First-principles data

Within HSE06 at r²SCAN's lattice, carbon replacing aluminum in wurtzite aluminium nitride (defect charge 0, Cs point symmetry) is found to have a mean separation of the defect's carbon atom from 3 neighbouring nitrogen atoms of 1.484 angstrom.